We ran LDA on polar orthorhombic (Pca21) Hf0.5Zr0.5O2 with Al on 3.12% of the cation sites, Y on 3.12% of the cation sites and compensating vacancies on 1.56% of the O sites (stress-free, one quasi-random Hf15Zr15AlYO63 cell, uniform polarization reversal with oxygen crossing the cation planes, through Pbcm) (remark: not checked against measurements) and found that its switching barrier E_b is 131.2 meV per formula unit, its end-point energy difference of the switching path (final minus initial) at fixed dopant arrangement is 0.1 meV per formula unit and its P_s = ΔP/2 along the c axis is 69.4 μC cm⁻².